formula, space group, lab value, method, formation energy [eV/atom]
Ag4Bi2O5, Pnna, -, r2SCAN meta-GGA, -0.67
hexagonal gallium nitride, -, formation enthalpy = -37.7 kcal/mol (N2 equilibrium pressure), r2SCAN+rVV10, -0.71
Rb-Li-Sn compound Rb3Li2Sn9, Immm, -, r2SCAN meta-GGA, -0.23
Ge4 Se9, Pca21, -, r2SCAN+D4, -0.28